BEEF-vdW predicts that ordered InP0.6As0.4(11-20) in R-3m (7.8 Å thin film) has a work function φ of 4.97 eV.
hybrid DFT (HSE06) gives Au4ZnGe(010) in Fddd (4.5 Å thin film) a work function φ of 4.85 eV.
DFT (r2SCAN) predicts that NbVRu2(110) in P4/mmm (4.1 Å thin film) has a work function φ of 4.46 eV.
DFT-PBEsol predicts that the (11-20) surface of Ti2Ru3Sb2 in R3m (6.5 Å film) has a work function φ of 4.27 eV.